We ran MACE-MPA-0 (machine-learned potential) on Co$_3$Ni$_3$Al$_5$Ge [Cmm2, no. 35] and found that its shear modulus (Hill average) is 76.59 GPa, its Young's modulus (Hill average) is 200.9 GPa, its Poisson's ratio (Hill average) is 0.311, its longitudinal speed of sound in a polycrystal is 6.540 km/s, its transverse speed of sound in a polycrystal is 3.422 km/s and its elastic Debye temperature is 499.8 K.